First-principles data

cubic boron nitride, Al incorporated on the B sublattice, substitution level 1/27 by DFT-r2SCAN → a-axis lattice constant 3.642 angstrom, doped-site bond distance d_avg, averaged over the 4 nearest neighbours 1.745 angstrom, relative variation of the volume per atom 2.691 %
Na3Cu2F5 (space group I4/mmm), (110) surface, 7.1 Å film by PBE+U+D3(BJ) (remark: doubtful: it includes the strain energy of another functional's geometry) → surface energy per unit area 0.5 J/m2
Hf₂TaC₃ (space group Immm, orthorhombic) by DFT-PBEsol (remark: doubtful: it includes the strain energy of another functional's geometry) → formation energy -0.9 eV atom⁻¹
ordered AlP₀.₅Sb₀.₅ (space group P3m1, trigonal), (112̄0) slab, 8.2 Å thick by DFT-PBEsol → theoretical minimum direct band gap 1.212 eV